V_O with added N near the a-Al2O3/a-InGa3Zn2O8 interface (d_int = 0.8 Å (in a-InGa3Zn2O8, from interface #2)) was studied in HSE06 hybrid DFT (remark: one site in one model; a lower structure may be missing; not checked against measurements), where its binding energy E_b referenced to an isolated N atom, positive for a bound state, for the Fermi level at the conduction band minimum of amorphous InGa3Zn2O8 equals 3.80 eV. an O vacancy with added N near the interface of amorphous Al2O3 on amorphous InGaZn4O7 (5.2 Å into the amorphous Al2O3 from interface 1) was studied in r2SCAN meta-GGA (remark: one site in one model; not checked against measurements), where its energy required to remove the N atom to a free neutral atom at fixed defect charge 0 equals 6.66 eV. Within r2SCAN meta-GGA, V_O with added N near the a-Al2O3/a-InGaZnO4 interface (d_int = 5.1 Å (in a-Al2O3, from interface #1)) (remark: one site in one model; not checked against measurements) is found to have an energy required to remove the N atom to a free neutral atom at fixed defect charge +1 of 4.32 eV and an energy required to remove the N atom to a free neutral atom at fixed defect charge 0 of 6.28 eV. V_O with added N near the a-HfO2/a-InGaZn4O7 interface (d_int = 1.0 Å (in a-HfO2, from interface #1)) was studied in HSE06 hybrid DFT (remark: one site in one model; includes a wider rearrangement of the stack; not checked against measurements), where its energy required to remove the N atom to a free neutral atom at fixed defect charge +1 equals 4.78 eV. Within HSE06 hybrid DFT, V_O with added N near the a-SiO2/a-InGaZnO4 interface (d_int = 2.2 Å (in a-InGaZnO4, from interface #1)) (remark: one site in one model; not checked against measurements) is found to have an energy required to remove the N atom to a free neutral atom at fixed defect charge 0 of 3.70 eV and a binding energy E_b referenced to an isolated N atom, positive for a bound state, for the Fermi level at the conduction band minimum of amorphous InGaZnO4 of 4.63 eV.